First-principles data

We ran r2SCAN on WMnCoIr [Pmmm] and found that its sizes of spin moments (with spin-orbit coupling, W) is 0.44 μB, its sizes of spin moments (with spin-orbit coupling, Mn) is 2.73 μB, its sizes of spin moments (with spin-orbit coupling, Co) is 1.28 μB and its net spin moment (with spin-orbit coupling) is 0.92 μB per formula unit. We ran r2SCAN on MnPt$_3$ [P6$_3$/mmc] and found that its sizes of spin moments (with spin-orbit coupling, Mn) is 4.03 μB and its net spin moment (with spin-orbit coupling) is 4.37 μB per formula unit. When MoPt$_9$Sn$_2$ [P4/mmm] is calculated with r2SCAN, the sizes of spin moments (with spin-orbit coupling, Mo) is 1.02 μB and the net spin moment (with spin-orbit coupling) is 1.40 μB per formula unit. When Fr$_2$NaMoCl$_6$ [Fm$\bar{3}$m] is calculated with r2SCAN+U+rVV10, the sizes of spin moments (with spin-orbit coupling, Mo) is 2.15 μB.